Computed values

near-interface V_O at Si(001)/SiO₂, interface model 2, 1.4 Å into the amorphous SiO2 from interface 1, total charge 0, reaction: Si-Si + H2O → Si-OH + H-Si / HISS (remark: one path at one site in one model; the reactants have a lower arrangement; not checked against measurements) / E_IS − E(site⁰) − E(H₂O, gas) -0.01 eV
an O vacancy near the interface of SiO2 on the polar faces of 4H-SiC, 0.9 Å into the amorphous SiO2 from interface 1, the Si face, (0001), of 4H-SiC against SiO2, total charge 0, reaction: Si-Si + H2O → Si-OH + H-Si / r²SCAN+rVV10 (remark: one path at one site in one model; the bonds that change differ from those named; an end point may not be fully relaxed; not checked against measurements) / E_IS − E(site⁰) − E(H₂O, gas) -0.61 eV / final-state energy, E_FS, with the bare neutral site and H₂O in the gas phase as the energy zero -0.81 eV
regular Si–O bond near the interface between amorphous InGaZnO₄ and amorphous SiO₂ on top of it, 0.1 Å into the amorphous InGaZnO4 from interface 2, total charge 0, reaction: Si-O + H2O → Si-OH + H-O / HISS (remark: one path at one site in one model; not checked against measurements) / E_IS − E(site⁰) − E(H₂O, gas) 0.37 eV / relative energy of the transition state (zero: separated neutral site and H₂O gas molecule) 1.98 eV
regular Hf-O bond near the interface of monoclinic HfO2(001) on amorphous SiO2, 0.3 Å into the monoclinic HfO2 from interface 1, total charge 0, reaction: Hf-O + H2O → Hf-OH + H-O / r2SCAN meta-GGA (remark: one path at one site in one model; not checked against measurements) / E_IS − E(site⁰) − E(H₂O, gas) -0.90 eV / relative energy of the transition state (zero: separated neutral site and H₂O gas molecule) 0.58 eV / final-state energy, E_FS, with the bare neutral site and H₂O in the gas phase as the energy zero -0.31 eV
regular Ge-Ge bond site in the near-interface region of Ge(001) with a nitrided GeO₂ dielectric, 1.1 Å into the Ge from interface 2, total charge 0, reaction: among the atoms of Ge-Ge + H2O, a step that breaks Ge-Ge and O-H and forms Ge-H and Ge-H / HISS (remark: one path at one site in one model; not checked against measurements) / E_IS − E(site⁰) − E(H₂O, gas) 0.21 eV / final-state energy, E_FS, with the bare neutral site and H₂O in the gas phase as the energy zero 1.28 eV
normal As–As bond in the vicinity of the In₀.₅Ga₀.₅As(001)/Al₂O₃ interface (In₀.₅Ga₀.₅As with As termination), 1.2 Å into the In0.5Ga0.5As from interface 1, the upper As-terminated (001) face of In0.5Ga0.5As against Al2O3, total charge 0, reaction: among the atoms of As-As + H2O, a step that breaks As-Al and O-H and forms As-H / RPBE (remark: one path at one site in one model; not checked against measurements) / E_IS − E(site⁰) − E(H₂O, gas) 0.55 eV / final-state energy, E_FS, with the bare neutral site and H₂O in the gas phase as the energy zero 0.04 eV